Formula, Symmetry, Case, Method, Remark, "Initial-state In 3d BE shift vs. pristine bulk (one atom, 3.1 Å from defect center) [eV]", "Initial-state In 3d BE shift vs. pristine bulk (one atom, 3.2 Å from defect center) [eV]", "Initial-state In 3d BE shift vs. pristine bulk (one atom, 3.3 Å from defect center) [eV]", "Initial-state In 3d BE shift vs. pristine bulk (one atom, 3.4 Å from defect center) [eV]", "Initial-state In 3d BE shift vs. pristine bulk (one atom, 3.5 Å from defect center) [eV]", "Initial-state In 3d BE shift vs. pristine bulk (one atom, 4.0 Å from defect center) [eV]"
bixbyite In2O3, Ia-3, "Sn on In's site next to interstitial O, charge +1, on the In site with 6 O at 2.13 to 2.23 Å", r2SCAN, "such values missed their lab check, which had only other elements", 0.47, 0.27, 0.42, 0.45, 0.40, 0.51